Calculations on a threefold-coordinated Si site (two Si neighbors, one O neighbor) with H added to its dangling bond near the HfO2/Si(001) boundary (top interface HfO2/Si(001), no. 1, 0.5 Å on the Si side) with r²SCAN (remark: one site in one model; shallow levels aren't counted; a lower structure may be missing) yield a stable charge across the gap of Si of 0.00 e.
With r²SCAN, we obtain for a Si dangling bond (backed by two Si and one O) with added H near the interface of La-doped HfO2/SiO2 on Si(001) (0.4 Å from the bottom SiO2/Si(001) interface (interface 4), on the Si side) (remark: one site in one model; shallow levels aren't counted; a lower structure may be missing) a stable charge across the gap of Si of 0.00 e.
With TASK, we obtain for a Si dangling bond (backed by three O) near the interface of SiO2 on Si(001) under 1.5% biaxial tension (3.6 Å deep in a-SiO2, measured from interface 2) (remark: one site in one model; shallow levels aren't counted) a stable charge across the gap of Si of 0.00 e.
With TASK, we obtain for an O vacancy with added 2 H near the interface of Si4O5N2 on Si(001) (0.3 Å into the amorphous Si4O5N2 from interface 1) (remark: one site in one model; shallow levels aren't counted) a stable charge across the gap of Si of 0.00 e.